Computed values

At the r2SCAN on HSE06 geometries level, a N self-interstitial (N_{i}) in beta-trisilicon tetranitride (charge 0, spin 1/2, about Cs symmetry, nucleus: N with 1 N at 1.31 Å and 2 Si at 1.70 to 1.75 Å, part of the defect, 1.31 Å from the atom with the most spin) (remark: the sign means little, as η is near 1) shows a CQ(¹⁴N) of 2.93 MHz. At the r2SCAN on HSE06 geometries level, an Al self-interstitial (Al_{i}) in wurtzite aluminium nitride (charge 0, spin 1/2, about Cs symmetry, nucleus: N with 5 Al at 1.85 to 2.11 Å, 3.26 Å from the atom with the most spin) shows a CQ(¹⁴N) of -1.81 MHz and a Voronoi atomic spin population ρ of 0.069 electrons. According to r2SCAN on HSE06 geometries, H at an interstitial site (H_{i}) in wurtzite gallium mononitride (P6_3mc) (charge 0, spin 1/2, about C3v symmetry, nucleus: N with 4 Ga at 1.94 to 1.95 Å, 5.18 Å from the atom with the most spin, mean of 3 alike) (remark: this charge is never the stable one) has a CQ(¹⁴N) of 0.06 MHz and a Voronoi atomic spin population ρ of 0.007 electrons. According to r2SCAN on HSE06 geometries, interstitial N next to interstitial N in 4H-SiC (P63mc) (4H polytype, charge -1, spin 1/2, about C1 symmetry, nucleus: N with 1 C at 1.38 Å and 3 Si at 1.80 to 2.01 Å, part of the defect and with the most spin) (remark: this charge is never the stable one) has a CQ(¹⁴N) of -3.71 MHz and a Voronoi atomic spin population ρ of 0.353 electrons. According to r2SCAN on HSE06 geometries, H at an interstitial site (H_{i}) in c-boron nitride (charge 0, spin 1/2, about C3v symmetry, nucleus: N with 4 B at 1.55 to 1.56 Å, 3.66 Å from the atom with the most spin, mean of 3 alike) has a CQ(¹⁴N) of -0.23 MHz and a Voronoi atomic spin population ρ of 0.010 electrons. At the r2SCAN on HSE06 geometries level, a Ti-for-Si substitution (Ti_{Si}) in disilicon dinitride oxide (Si2N2O) (Cmc2_1) (charge -1, spin 1/2, about C1 symmetry, nucleus: N with 2 Si at 1.67 Å and 1 Ti at 1.97 Å, 1.97 Å from the atom with the most spin) shows a CQ(¹⁴N) of 1.01 MHz and a Voronoi atomic spin population ρ of 0.027 electrons. At the DD-PBE0 on HSE06 geometries level, the H–N complex (H_{i}–N_{i}) in monoclinic hafnium dioxide (P2_1/c) (charge +1, spin 1/2, about C1 symmetry, nucleus: N with 1 H at 1.05 Å, 1 O at 1.35 Å and 4 Hf at 2.18 to 2.83 Å, part of the defect and with the most spin) (remark: this charge is never the stable one; the sign means little, as η is near 1) shows a CQ(¹⁴N) of -4.78 MHz.